| Formula | Symmetry | Case | Functional | Theoretical bandgap [eV] |
|---|---|---|---|---|
| GdTlSe2 | R-3m | - | B3PW91 | 1.86 |
| C8H5NiS5 | P21 | - | HISS | 1.50 |
| V5S4 | I4/m | +1% uniaxial strain along [001] | PBEsol+DMFT | 0.00 |
| CrRh4 | I4/m | -1% biaxial strain in the (001) plane | r2SCAN | 0.00 |